Computed values

compound	symmetry	case	method	result
GeGa₂S₄	I4̄m2, No. 119	-	DFT (PBE)	density of states N(E) averaged over approximately E_F ± 0.2 eV 0.218 states/eV per atom
WNbSSe₃	P3m1, No. 156	-	PBE+D3(BJ)	theoretical density 7.612 g/cc; avg. NN distance r_NN 2.521 Å; lattice parameter a 3.320 Å; lattice parameter c 12.47 Å; average distance from the Nb site to its 6 nearest neighbors 2.521 Å
ScPb2NbO6	Pmm2	-0.8% uniaxial strain along [010]	DFT (PBEsol)	volume per atom 13.6 Å^3/atom
ZnSeO₄	Pnma, No. 62	constrained to the ZnSO₄ lattice	HSE03	calculated minimum direct energy gap 4.021 eV